crystal	space group	method	remark	Zr3Ti3Ge2P–Zr3Hf3Ge2P mixing energy (P-62m endmembers as reference) [meV/atom]
Zr3Hf2TiGe2P	Amm2	optB86b-vdW	doubtful: it includes the strain energy of another functional's geometry	6.592